Calculated properties

crystal & system & method & remark & E$_{vac}$ − E$_F$ [eV] \\
\hline
B1 CrN & (001) surface, film thickness 18.2 Å & HSE03 & not the ground state; doubtful: this k-mesh is coarse for a metal & 4.02 \\
NiAs-type TiSe & (11$\bar{2}$0) surface, film thickness 6.7 Å & DFT-HSE06 & - & 3.94 \\